Ba2Pd2Si in Fdd2; r2SCAN; nearest neighbours (Pd–Si) 2.53 Å; nearest neighbours (Ba–Pd) 3.20 Å
Ag₇NaCl₁₂ in Im3̄; r2SCAN; nearest neighbours (Ag–Cl) 2.52 Å; nearest neighbours (Na–Cl) 3.50 Å
Te₇O₆F₃₀ in P1̄; r2SCAN+rVV10; nearest neighbours (Te–F) 1.84 Å; nearest neighbours (Te–O) 1.90 Å
PuBiLi₂S₄ in P2/m; r2SCAN; nearest neighbours (Li–S) 2.74 Å; nearest neighbours (Pu–S) 2.80 Å; nearest neighbours (Bi–S) 2.82 Å
PaAlGeO₆ in P3̄1c; r2SCAN; nearest neighbours (Ge–O) 1.89 Å; nearest neighbours (Al–O) 1.90 Å; nearest neighbours (Pa–O) 2.20 Å
Cr₃Mn₃Te₈ in R3̄m; r2SCAN+rVV10; nearest neighbours (Mn–Te) 2.68 Å; nearest neighbours (Cr–Te) 2.76 Å
BaBe₂BO₃F₃ in P6₃; r2SCAN; nearest neighbours (B–O) 1.37 Å; nearest neighbours (Be–F) 1.54 Å; nearest neighbours (B–F) 2.54 Å; nearest neighbours (Ba–F) 2.60 Å
Ga₆Ag₂Mg in P6/mmm; r2SCAN; nearest neighbours (Ga–Ga) 2.65 Å; nearest neighbours (Ag–Ag) 2.88 Å; nearest neighbours (Mg–Mg) 2.88 Å
W₃Sr₅O₁₄ in Cc; r2SCAN; nearest neighbours (W–O) 1.82 Å; nearest neighbours (Sr–O) 2.41 Å
ZrSrP₂ in R3m; r2SCAN; nearest neighbours (Zr–P) 2.68 Å; nearest neighbours (Sr–P) 3.01 Å
CuZrHf in Cmcm; r2SCAN; nearest neighbours (Zr–Cu) 2.84 Å; nearest neighbours (Hf–Cu) 2.85 Å
Co₁₇Y₂H₃ in R3̄m; r2SCAN; nearest neighbours (Co–H) 1.82 Å; nearest neighbours (Co–Co) 2.31 Å; nearest neighbours (Y–H) 2.41 Å
Y₃Si₅ON₉ in Pbcm; r2SCAN; nearest neighbours (Si–N) 1.66 Å; nearest neighbours (Si–O) 1.66 Å; nearest neighbours (Y–N) 2.33 Å; nearest neighbours (Y–O) 2.34 Å
Fe₅Ta in Cmmm; r2SCAN; nearest neighbours (Fe–Fe) 2.43 Å; nearest neighbours (Ta–Fe) 2.53 Å
Mn6CoRu5 in Immm; r2SCAN; nearest neighbours (Mn–Co) 2.51 Å; nearest neighbours (Mn–Ru) 2.55 Å
ReTl₂KCl₈ in P2/m; r2SCAN+rVV10; nearest neighbours (Re–Cl) 2.30 Å; nearest neighbours (Tl–Cl) 2.86 Å; nearest neighbours (K–Cl) 3.17 Å
Al₃AuZr₂ in R3̄m; r2SCAN; nearest neighbours (Au–Al) 2.64 Å; nearest neighbours (Zr–Al) 3.11 Å
Au4Bi3Sb in Pm-3m; r2SCAN+rVV10; nearest neighbours (Au–Bi) 2.90 Å; nearest neighbours (Au–Sb) 2.90 Å
Ni₁₂FeHf₃ in P4/mmm; r2SCAN; nearest neighbours (Fe–Ni) 2.47 Å; nearest neighbours (Ni–Ni) 2.47 Å; nearest neighbours (Hf–Ni) 2.59 Å
Ni3Sn-type Al₃Ce; r2SCAN; nearest neighbours (Al–Al) 2.75 Å; nearest neighbours (Ce–Al) 3.17 Å
YNi2Zn in Pmma; r2SCAN; nearest neighbours (Ni–Ni) 2.44 Å; nearest neighbours (Ni–Zn) 2.45 Å; nearest neighbours (Y–Ni) 2.70 Å
CsCd2 in Imma; r2SCAN; nearest neighbours (Cd–Cd) 3.04 Å; nearest neighbours (Cs–Cd) 3.80 Å
Y6In2N in Fm-3m; r2SCAN; nearest neighbours (Y–N) 2.37 Å; nearest neighbours (Y–In) 3.44 Å
GaMnNbC in P3̄m1; r2SCAN; nearest neighbours (Mn–C) 2.02 Å; nearest neighbours (Nb–C) 2.16 Å; nearest neighbours (Mn–Ga) 2.69 Å
Pt₄NbHf in C2/m; r2SCAN; nearest neighbours (Nb–Pt) 2.75 Å; nearest neighbours (Pt–Pt) 2.75 Å; nearest neighbours (Hf–Pt) 2.81 Å
C7H11Cl3O in P-1; r2SCAN+rVV10; nearest neighbours (C–H) 1.09 Å; nearest neighbours (C–O) 1.22 Å; nearest neighbours (C–Cl) 1.77 Å
Au₆ScCa₅ in Cmmm; r2SCAN; nearest neighbours (Sc–Au) 2.91 Å; nearest neighbours (Ca–Au) 3.01 Å
Ba2MnNpS5 in Cmc21; r2SCAN+rVV10; nearest neighbours (Mn–S) 2.32 Å; nearest neighbours (Np–S) 2.62 Å; nearest neighbours (Ba–S) 3.06 Å
Ga₃MnY₃ in C2/m; r2SCAN; nearest neighbours (Mn–Ga) 2.54 Å; nearest neighbours (Ga–Ga) 2.57 Å; nearest neighbours (Y–Ga) 3.02 Å
CdPt₂Si in Pmmn; r2SCAN; nearest neighbours (Pt–Si) 2.40 Å; nearest neighbours (Pt–Cd) 2.85 Å
Ca2Zn3InAl4 in P-4m2; r2SCAN; nearest neighbours (Zn–Al) 2.48 Å; nearest neighbours (In–Al) 2.71 Å; nearest neighbours (Ca–Zn) 3.20 Å
C₉H₁₀ClN₃O in P1̄; r2SCAN+rVV10; nearest neighbours (H–N) 1.02 Å; nearest neighbours (C–H) 1.08 Å; nearest neighbours (C–O) 1.24 Å; nearest neighbours (C–N) 1.31 Å; nearest neighbours (C–C) 1.38 Å; nearest neighbours (C–Cl) 1.75 Å